DFT results

We ran r2SCAN+rVV10 on NH2 on a clean Ge(111) slab with a (2×2) adatom–rest-atom structure (coverage 0.60 per nm², intact) (remark: the gap nearly closes, so it's sensitive to the cell and method; at best metastable, as a reacted form is lower in r2SCAN+rVV10) and found that its shortest N(adsorbate)-Ge(surface) bond length is 1.86 Å and its largest change in N-H bond length on adsorption is -0.011 Å.